Calculated properties

1. hydroxylated α-Al2O3(0001) surface with 15.3 bridging OH groups per nm², surface O atom (bonded to H and 2 Al, and to Al of the adsorbate; donating 2 H bonds to O; 0.1 Å above the adsorbate-free surface's top heavy atom) beside the adsorbed product of the step O-AlMe2* + H2O → O-AlMe(OH)* + CH4 (earlier: AlMe3 monomer binds at O-H and loses Me as CH4), surface coverage 0.73 nm⁻²: PBEsol ΔSCF on r²SCAN+rVV10 geometries (remark: its lab check passed, but had no case like this; the product may have lower forms) core-level O 1s binding energy (from the vacuum level of the adsorbate-free surface, calibrated to one measured line) 536.17 eV, core-level O 1s binding-energy shift (relative to the substrate's own line) 1.83 eV
2. SiOCH model surface of methylated a-SiO2 (2.8 Si-CH3/nm², 1.4 OH/nm²), reaction O-H* + Ru(tmm)(CO)3 → O-Ru(CO)3(tmm·H)* (Ru(tmm)(CO)3 = tricarbonyl(trimethylenemethane)ruthenium) at a full inhibitor layer of pivalic acid (bound by tBuCOOH + OH* → C5H9O2* + H2O; 0.7 per nm²), surface cell area 1.45 nm²: rev-vdW-DF2//r²SCAN+rVV10 (remark: not checked against measurements; one patch of a glass that a learned potential made; the slab may have a lower form) transition-state energy (relative to the separated reactants) 0.95 eV, activation barrier (from the adsorbed state) 1.44 eV, shift of the transition-state energy by the inhibitor (inhibited less uninhibited surface, each at its best site) 0.48 eV, reaction energy (from the separated reactants to the adsorbed products) -0.01 eV